First-principles data

DFT (r2SCAN) gives a free-standing (110) slab, 1.05 nm thick, of ruthenium aluminide in Pm-3m (slab of 5 atomic layers, ordered F adlayer (7.9 atoms/nm²) on the top surface, 300 K, transport along [1-10]) (remark: not checked against measurements; magnetic here, unlike the bulk, perhaps spuriously; functionals differ widely on its moments) a ballistic conductance per unit width for a Fermi level shift of -0.2 eV of 12.2 G₀/nm, a ballistic conductance per unit width for a Fermi level shift of -0.1 eV of 10.9 G₀/nm, a ballistic conductance per unit width for a Fermi level shift of +0.1 eV of 9.35 G₀/nm and a ballistic conductance per unit width for a Fermi level shift of +0.2 eV of 7.90 G₀/nm. r2SCAN + dilute-defect thermodynamics gives TiSi2 in Fddd (0.2 at.% excess Ti, with a the shortest axis and c the longest) (remark: this method missed its lab check on diffusion in compounds; a lower path may exist) an effective diffusion activation energy parallel to c at 300 °C, divacancy mechanism, including formation and migration terms of 6.90 eV.